formula	space group	functional	remark	mixing enthalpy (reference states: Pb and Sn, both in space group Fm-3m) [meV atom⁻¹]
Pb3Sn	Pm-3m, No. 221	WC	doubtful: it includes the strain energy of another functional's geometry	9.991
PbSn	P4/mmm, No. 123	PBEsol	doubtful	13.28